Within r²SCAN+rVV10, a-In0.83Si0.1W0.07O1.655 (remark: a learned potential made the glass) is found to have a cv (harmonic, 100 K) of 0.167 J g⁻¹ K⁻¹, a cv (harmonic, 150 K) of 0.240 J g⁻¹ K⁻¹, a cv (harmonic, 200 K) of 0.296 J g⁻¹ K⁻¹, a cv (harmonic, 250 K) of 0.338 J g⁻¹ K⁻¹, a cv (harmonic, 300 K) of 0.368 J g⁻¹ K⁻¹ and a cv (harmonic, 400 K) of 0.408 J g⁻¹ K⁻¹.

Within r²SCAN+rVV10, a-Si0.68H0.2N0.12 (2.154 g/cc) (remark: a learned potential made the glass) is found to have a cv (harmonic, 100 K) of 0.289 J g⁻¹ K⁻¹, a cv (harmonic, 150 K) of 0.462 J g⁻¹ K⁻¹, a cv (harmonic, 200 K) of 0.602 J g⁻¹ K⁻¹, a cv (harmonic, 250 K) of 0.709 J g⁻¹ K⁻¹, a cv (harmonic, 300 K) of 0.790 J g⁻¹ K⁻¹ and a cv (harmonic, 400 K) of 0.900 J g⁻¹ K⁻¹.

Within DFT-r2SCAN, amorphous Zr62B38 (remark: a learned potential made the glass) is found to have a cv (harmonic, 500 K) of 0.380 J g⁻¹ K⁻¹ and a cv (harmonic, 600 K) of 0.389 J g⁻¹ K⁻¹.

a-Zr0.44Ge0.37Hf0.19O2 was studied in r²SCAN+rVV10 (remark: a learned potential made the glass), where its cv (harmonic, 100 K) equals 0.169 J g⁻¹ K⁻¹, its cv (harmonic, 150 K) equals 0.256 J g⁻¹ K⁻¹, its cv (harmonic, 200 K) equals 0.325 J g⁻¹ K⁻¹, its cv (harmonic, 250 K) equals 0.376 J g⁻¹ K⁻¹, its cv (harmonic, 300 K) equals 0.415 J g⁻¹ K⁻¹ and its cv (harmonic, 400 K) equals 0.466 J g⁻¹ K⁻¹.

Within r²SCAN+rVV10, a-Zr0.5Hf0.42La0.08O1.96 (remark: a learned potential made the glass) is found to have a cv (harmonic, 100 K) of 0.142 J g⁻¹ K⁻¹, a cv (harmonic, 150 K) of 0.216 J g⁻¹ K⁻¹, a cv (harmonic, 200 K) of 0.273 J g⁻¹ K⁻¹, a cv (harmonic, 250 K) of 0.316 J g⁻¹ K⁻¹, a cv (harmonic, 300 K) of 0.346 J g⁻¹ K⁻¹ and a cv (harmonic, 400 K) of 0.385 J g⁻¹ K⁻¹.

Within r²SCAN+rVV10, amorphous Ge21Se79 (remark: a learned potential made the glass) is found to have a cv (harmonic, 500 K) of 0.315 J g⁻¹ K⁻¹ and a cv (harmonic, 600 K) of 0.317 J g⁻¹ K⁻¹.

Within r²SCAN+rVV10, amorphous Si58B42 oxynitride with 18% N (remark: a learned potential made the glass) is found to have a cv (harmonic, 500 K) of 1.06 J g⁻¹ K⁻¹ and a cv (harmonic, 600 K) of 1.14 J g⁻¹ K⁻¹.

Within r²SCAN+rVV10, amorphous Si55K30B15 oxide (remark: a learned potential made the glass) is found to have a cv (harmonic, 500 K) of 0.946 J g⁻¹ K⁻¹ and a cv (harmonic, 600 K) of 1.00 J g⁻¹ K⁻¹.

Within r²SCAN+rVV10, a-Ge39Sb28Se20Te13 (remark: a learned potential made the glass) is found to have a cv (harmonic, 100 K) of 0.194 J g⁻¹ K⁻¹, a cv (harmonic, 150 K) of 0.226 J g⁻¹ K⁻¹, a cv (harmonic, 200 K) of 0.240 J g⁻¹ K⁻¹, a cv (harmonic, 250 K) of 0.248 J g⁻¹ K⁻¹, a cv (harmonic, 300 K) of 0.252 J g⁻¹ K⁻¹ and a cv (harmonic, 400 K) of 0.257 J g⁻¹ K⁻¹.

a-Al0.65Hf0.35O1.675 was studied in r²SCAN+rVV10 (remark: a learned potential made the glass), where its cv (harmonic, 500 K) equals 0.533 J g⁻¹ K⁻¹ and its cv (harmonic, 600 K) equals 0.558 J g⁻¹ K⁻¹.

Within r²SCAN+rVV10, a-Ga0.66Zn0.18In0.08Sn0.08O1.45 (remark: a learned potential made the glass) is found to have a cv (harmonic, 500 K) of 0.546 J g⁻¹ K⁻¹ and a cv (harmonic, 600 K) of 0.565 J g⁻¹ K⁻¹.

Within r²SCAN+rVV10, a-Hf0.6Al0.16Zr0.16Ba0.08O1.84 (remark: a learned potential made the glass) is found to have a cv (harmonic, 100 K) of 0.132 J g⁻¹ K⁻¹, a cv (harmonic, 150 K) of 0.198 J g⁻¹ K⁻¹, a cv (harmonic, 200 K) of 0.251 J g⁻¹ K⁻¹, a cv (harmonic, 250 K) of 0.290 J g⁻¹ K⁻¹, a cv (harmonic, 300 K) of 0.319 J g⁻¹ K⁻¹ and a cv (harmonic, 400 K) of 0.357 J g⁻¹ K⁻¹.

Within r²SCAN+rVV10, amorphous Si67La33 oxynitride with 39% N (remark: a learned potential made the glass) is found to have a cv (harmonic, 500 K) of 0.592 J g⁻¹ K⁻¹ and a cv (harmonic, 600 K) of 0.624 J g⁻¹ K⁻¹.

Within r²SCAN+rVV10, a-Si0.53B0.47OxNy (N/(N+O) = 0.25) (remark: a learned potential made the glass; the cells have voids) is found to have a cv (harmonic, 500 K) of 1.07 J g⁻¹ K⁻¹ and a cv (harmonic, 600 K) of 1.15 J g⁻¹ K⁻¹.

amorphous Sb13Te37S27Se23 was studied in r²SCAN+rVV10 (remark: a learned potential made the glass), where its cv (harmonic, 100 K) equals 0.203 J g⁻¹ K⁻¹, its cv (harmonic, 150 K) equals 0.235 J g⁻¹ K⁻¹, its cv (harmonic, 200 K) equals 0.251 J g⁻¹ K⁻¹, its cv (harmonic, 250 K) equals 0.259 J g⁻¹ K⁻¹, its cv (harmonic, 300 K) equals 0.264 J g⁻¹ K⁻¹ and its cv (harmonic, 400 K) equals 0.270 J g⁻¹ K⁻¹.

Within r²SCAN+rVV10, a-Pb0.19Al0.15La0.15Te0.51O1.66 (remark: a learned potential made the glass) is found to have a cv (harmonic, 500 K) of 0.385 J g⁻¹ K⁻¹ and a cv (harmonic, 600 K) of 0.396 J g⁻¹ K⁻¹.

a-La0.81Al0.19O1.5 was studied in r²SCAN+rVV10 (remark: a learned potential made the glass), where its cv (harmonic, 100 K) equals 0.181 J g⁻¹ K⁻¹, its cv (harmonic, 150 K) equals 0.254 J g⁻¹ K⁻¹, its cv (harmonic, 200 K) equals 0.304 J g⁻¹ K⁻¹, its cv (harmonic, 250 K) equals 0.338 J g⁻¹ K⁻¹, its cv (harmonic, 300 K) equals 0.362 J g⁻¹ K⁻¹ and its cv (harmonic, 400 K) equals 0.391 J g⁻¹ K⁻¹.

a-Hf0.7Zr0.19Nb0.11O2.055 was studied in r²SCAN+rVV10 (remark: a learned potential made the glass), where its cv (harmonic, 100 K) equals 0.128 J g⁻¹ K⁻¹, its cv (harmonic, 150 K) equals 0.193 J g⁻¹ K⁻¹, its cv (harmonic, 200 K) equals 0.244 J g⁻¹ K⁻¹, its cv (harmonic, 250 K) equals 0.282 J g⁻¹ K⁻¹, its cv (harmonic, 300 K) equals 0.310 J g⁻¹ K⁻¹ and its cv (harmonic, 400 K) equals 0.346 J g⁻¹ K⁻¹.

Within r²SCAN+rVV10, a-Zr0.61Al0.39O1.805 (remark: a learned potential made the glass) is found to have a cv (harmonic, 500 K) of 0.642 J g⁻¹ K⁻¹ and a cv (harmonic, 600 K) of 0.668 J g⁻¹ K⁻¹.

a-Ga17Se55Te28 was studied in r²SCAN+rVV10 (remark: a learned potential made the glass), where its cv (harmonic, 500 K) equals 0.270 J g⁻¹ K⁻¹ and its cv (harmonic, 600 K) equals 0.271 J g⁻¹ K⁻¹.

Within r²SCAN+rVV10, a-C6O7Si87 (2.470 g/cc) (remark: a learned potential made the glass) is found to have a cv (harmonic, 100 K) of 0.284 J g⁻¹ K⁻¹, a cv (harmonic, 150 K) of 0.448 J g⁻¹ K⁻¹, a cv (harmonic, 200 K) of 0.573 J g⁻¹ K⁻¹, a cv (harmonic, 250 K) of 0.662 J g⁻¹ K⁻¹, a cv (harmonic, 300 K) of 0.726 J g⁻¹ K⁻¹ and a cv (harmonic, 400 K) of 0.806 J g⁻¹ K⁻¹.